Calculated properties

Calculations on orthorhombic perovskite bismuth indate [No. 33] with HSE06 yield a calculated least direct gap of 4.37 eV, a calculated band gap with spin-orbit coupling of 3.84 eV, a density of 8.71 g/cm³ and an energy above competing phases of 44 meV/atom.
Calculations on Ba<sub>3</sub>WO<sub>3</sub>N<sub>2</sub> [No. 108] with r2SCAN+rVV10 yield a calculated least direct gap of 2.81 eV.
With HSE06, we obtain for WMo<sub>2</sub>Se<sub>6</sub> [No. 187] a calculated least direct gap of 1.68 eV.
With HSE06, we obtain for LaOBr3 [Cmc21] a calculated least direct gap of 2.61 eV.